| Compound | Symmetry | Case | Theory | Result |
|---|---|---|---|---|
| CuGa2AsSe2 | I-4m2 | - | HISS | volume 22.0 Å³/atom |
| ZrV3C4 | Pmmm | - | HSEsol | density of states within about 0.2 eV of the Fermi level 0.319 states/eV per atom |
| Zr2VN3 | Immm | - | DFT-HSE06 | calculated band gap 0.00 eV |
| K2HfH6 | P-62m | +1% biaxial strain in the (0001) plane | HSE06+BSE | binding energy of the lowest direct exciton 1.079 eV; energy of the lowest bright exciton 4.157 eV; refractive index at 589 nm with excitons 2.160 |